With LDA (VWN), we obtain for Pd6Si2Ge in P-6 a density of states N(E) averaged over approximately EF ± 0.4 eV of 0.224 states/eV per atom. Calculations on Sb incorporated on the Ta sublattice in TaSnSe4 in P-3m1 (1 in 4) with rev-vdW-DF2 yield a density of states N(E) averaged over approximately EF ± 0.4 eV of 0.245 states/eV per atom.